Formula & Case & Method & Remark & Barrier to hop into a neighbouring Cu vacancy [eV] \\
\hline
substitutional magnesium on an copper site in a-Cu$_{50}$Ta$_{50}$ & arithmetic mean over sites & PBEsol on r2SCAN geometries & not checked against measurements; a learned potential made the glass; only 1 site gave a value; sites were chosen for an easy hop of the host's atom & 0.81 \\